DFT results

CuAl in C2/m, Ti on Cu's site, the 2a Cu site, cell with β = 125° / RPBE (remark: not checked against measurements) / formation energy relative to the most stable Ti site in the extreme Cu-rich limit, where a native defect has zero formation energy 0.73 eV / formation energy relative to the most stable Ti site in the extreme Al-rich limit, where a native defect has zero formation energy 0.46 eV / formation energy relative to the most stable Ti site, at the midpoint of the chemical potential range 0.46 eV
intermetallic Al3Zr in I4/mmm, titanium at the aluminum position (Ti_Al), 4e sublattice of Al, Strukturbericht D0_23 / PBEsol (remark: not checked against measurements) / formation energy relative to the most stable Ti site in the extreme Al-rich limit, where a native defect has zero formation energy 2.78 eV / formation energy relative to the most stable Ti site in the extreme Zr-rich limit, where a native defect has zero formation energy 0.00 eV / formation energy relative to the most stable Ti site, at the midpoint of the chemical potential range 1.04 eV
PtSi (platinum silicide) in Pnma, titanium at the platinum position (Ti_Pt) / RPBE (remark: not checked against measurements; the crystal distorts easily, so it may depend on the cell) / formation energy relative to the most stable Ti site in the extreme Pt-rich limit, where a native defect has zero formation energy 0.00 eV / formation energy relative to the most stable Ti site in the extreme Si-rich limit, where a native defect has zero formation energy 0.00 eV / formation energy relative to the most stable Ti site, at the midpoint of the chemical potential range 0.00 eV
VSi2 (vanadium silicide) in P6222, titanium at the silicon position (Ti_Si) / PBEsol (remark: not checked against measurements) / formation energy relative to the most stable Ti site in the extreme V-rich limit, where a native defect has zero formation energy 0.00 eV / formation energy relative to the most stable Ti site in the extreme Si-rich limit, where a native defect has zero formation energy 5.18 eV / formation energy relative to the most stable Ti site, at the midpoint of the chemical potential range 2.52 eV
CoSi (cobalt silicide) in P213, titanium at the cobalt position (Ti_Co) / r2SCAN (remark: not checked against measurements; it's magnetic in only some functionals) / formation energy relative to the most stable Ti site in the extreme Co-rich limit, where a native defect has zero formation energy 3.23 eV / formation energy relative to the most stable Ti site in the extreme Si-rich limit, where a native defect has zero formation energy 0.00 eV / formation energy relative to the most stable Ti site, at the midpoint of the chemical potential range 1.55 eV
MoSi2 (molybdenum silicide) in I4/mmm, titanium at the silicon position (Ti_Si) / r2SCAN (remark: not checked against measurements) / formation energy relative to the most stable Ti site in the extreme Mo-rich limit, where a native defect has zero formation energy 0.00 eV / formation energy relative to the most stable Ti site in the extreme Si-rich limit, where a native defect has zero formation energy 5.67 eV / formation energy relative to the most stable Ti site, at the midpoint of the chemical potential range 1.25 eV
ZrSi2 (zirconium silicide) in Cmcm, titanium at the silicon position (Ti_Si), Si site, Wyckoff 4c, nearest neighbor Si, d_NN = 2.60 Å / r2SCAN (remark: not checked against measurements; it's magnetic in only some functionals) / formation energy relative to the most stable Ti site in the extreme Zr-rich limit, where a native defect has zero formation energy 0.82 eV / formation energy relative to the most stable Ti site in the extreme Si-rich limit, where a native defect has zero formation energy 5.15 eV / formation energy relative to the most stable Ti site, at the midpoint of the chemical potential range 2.80 eV
intermetallic RhAl in Pm-3m, titanium at the aluminum position (Ti_Al) / RPBE (remark: not checked against measurements) / formation energy relative to the most stable Ti site in the extreme Rh-rich limit, where a native defect has zero formation energy 0.00 eV / formation energy relative to the most stable Ti site in the extreme Al-rich limit, where a native defect has zero formation energy 0.00 eV / formation energy relative to the most stable Ti site, at the midpoint of the chemical potential range 0.00 eV
Ni2Si in Pnma, Ti on Ni's site, the 4c Ni site whose nearest neighbor is Si at 2.29 Å / PBEsol (remark: not checked against measurements) / formation energy relative to the most stable Ti site in the extreme Ni-rich limit, where a native defect has zero formation energy 1.87 eV / formation energy relative to the most stable Ti site in the extreme Si-rich limit, where a native defect has zero formation energy 0.47 eV / formation energy relative to the most stable Ti site, at the midpoint of the chemical potential range 0.47 eV
intermetallic Al3Sc in Pm-3m, titanium at the aluminum position (Ti_Al) / RPBE (remark: not checked against measurements; it's magnetic in only some functionals) / formation energy relative to the most stable Ti site in the extreme Al-rich limit, where a native defect has zero formation energy 2.49 eV / formation energy relative to the most stable Ti site in the extreme Sc-rich limit, where a native defect has zero formation energy 0.00 eV / formation energy relative to the most stable Ti site, at the midpoint of the chemical potential range 1.00 eV
TaSi2 (tantalum silicide) in P6222, titanium at the tantalum position (Ti_Ta) / r2SCAN (remark: not checked against measurements) / formation energy relative to the most stable Ti site in the extreme Ta-rich limit, where a native defect has zero formation energy 0.76 eV / formation energy relative to the most stable Ti site in the extreme Si-rich limit, where a native defect has zero formation energy 0.00 eV / formation energy relative to the most stable Ti site, at the midpoint of the chemical potential range 0.00 eV
CoSi2 in Fm-3m, interstitial Ti / r2SCAN (remark: not checked against measurements) / formation energy relative to the most stable Ti site in the extreme Co-rich limit, where a native defect has zero formation energy 0.00 eV / formation energy relative to the most stable Ti site in the extreme Si-rich limit, where a native defect has zero formation energy 0.00 eV / formation energy relative to the most stable Ti site, at the midpoint of the chemical potential range 0.00 eV
WSi2 (tungsten silicide) in I4/mmm, titanium at the silicon position (Ti_Si) / RPBE (remark: not checked against measurements) / formation energy relative to the most stable Ti site in the extreme W-rich limit, where a native defect has zero formation energy 0.00 eV / formation energy relative to the most stable Ti site in the extreme Si-rich limit, where a native defect has zero formation energy 5.05 eV / formation energy relative to the most stable Ti site, at the midpoint of the chemical potential range 1.40 eV
intermetallic Ru2Al3 in I4/mmm, titanium at the aluminum position (Ti_Al), aluminum site, Wyckoff 2a / PBEsol (remark: not checked against measurements) / formation energy relative to the most stable Ti site in the extreme Ru-rich limit, where a native defect has zero formation energy 0.00 eV / formation energy relative to the most stable Ti site in the extreme Al-rich limit, where a native defect has zero formation energy 0.00 eV / formation energy relative to the most stable Ti site, at the midpoint of the chemical potential range 0.00 eV
intermetallic Ni2Al3 in P-3m1, titanium at the nickel position (Ti_Ni) / PBEsol (remark: not checked against measurements) / formation energy relative to the most stable Ti site in the extreme Ni-rich limit, where a native defect has zero formation energy 2.31 eV / formation energy relative to the most stable Ti site in the extreme Al-rich limit, where a native defect has zero formation energy 1.39 eV / formation energy relative to the most stable Ti site, at the midpoint of the chemical potential range 1.85 eV
intermetallic NiAl in Pm-3m, titanium at the aluminum position (Ti_Al) / r2SCAN (remark: not checked against measurements) / formation energy relative to the most stable Ti site in the extreme Ni-rich limit, where a native defect has zero formation energy 0.00 eV / formation energy relative to the most stable Ti site in the extreme Al-rich limit, where a native defect has zero formation energy 0.00 eV / formation energy relative to the most stable Ti site, at the midpoint of the chemical potential range 0.00 eV
NiSi2 in Fm-3m, interstitial Ti / RPBE (remark: not checked against measurements; the real crystal may never be dilute in its defects) / formation energy relative to the most stable Ti site in the extreme Ni-rich limit, where a native defect has zero formation energy 0.09 eV / formation energy relative to the most stable Ti site in the extreme Si-rich limit, where a native defect has zero formation energy 0.00 eV / formation energy relative to the most stable Ti site, at the midpoint of the chemical potential range 0.00 eV
intermetallic RuAl in Pm-3m, titanium at the aluminum position (Ti_Al) / RPBE (remark: not checked against measurements) / formation energy relative to the most stable Ti site in the extreme Ru-rich limit, where a native defect has zero formation energy 0.00 eV / formation energy relative to the most stable Ti site in the extreme Al-rich limit, where a native defect has zero formation energy 0.00 eV / formation energy relative to the most stable Ti site, at the midpoint of the chemical potential range 0.00 eV